With DFT (PBEsol), we obtain for TaV$_5$N$_3$ (space group Cm) an E$_{form}$ of -1.08 eV/atom.

Calculations on ZrSn2 (space group Fddd) with HSE06 hybrid DFT yield an E$_{form}$ of -0.48 eV/atom.

With SCAN, we obtain for CaYS$_2$ (space group R$\bar{3}$m) (remark: doubtful: it includes the strain energy of another functional's geometry) an E$_{form}$ of -2.39 eV/atom.

Calculations on ordered Rb$_{0.8}$Na$_{0.2}$H (space group R$\bar{3}$m) with DFT-LDA (remark: doubtful: it includes the strain energy of another functional's geometry) yield an E$_{form}$ of -0.25 eV/atom.

With PET-OMAD-S (machine-learned potential), we obtain for ordered Cd$_{0.5}$Hg$_{0.5}$S$_{0.25}$Se$_{0.25}$Te$_{0.5}$ (space group Cmm2) an E$_{form}$ of -0.30 eV/atom.

With RPA@r²SCAN, we obtain for CaOs$_2$As$_2$ (space group I4/mmm) an E$_{form}$ of -0.27 eV/atom.

Calculations on Co$_2$InB$_2$ (space group Cmmm) with PET-OMat-S (machine-learned potential) yield an E$_{form}$ of -0.08 eV/atom.

Calculations on Pb3Se4 (space group C2/m) with r²SCAN+rVV10 (remark: doubtful: it includes the strain energy of another functional's geometry) yield an E$_{form}$ of -0.41 eV/atom.